Calculated properties

Q: What does r²SCAN give for CuTi$_{2}$Sb$_{3}$ in P$\bar{4}$m2 (lattice fixed to that of CuTa$_{2}$Sb$_{3}$)?
A: The ⟨d$_{NN}$⟩ is 2.763 Å and the ⟨d$_{NN}$⟩ (Ti site, 9-fold coordination) is 2.874 Å.

Q: What does MACE-MPA-0 (machine-learned potential) give for FePt$_{3}$Pd$_{12}$ in P4/mmm?
A: The softest optical mode frequency at q = 0 (negative if unstable) is 52.21 cm-1.

Q: What does GGA-PBEsol give for CeAg3Sb2 in P-3m1, No. 164?
A: The average volume per atom is 22.1 Å³/atom.

Task: estimate the HSE result for CdZn$_{7}$Se$_{8}$ in P3m1.
Answer: ΔE$_{f}$ -0.84 eV/atom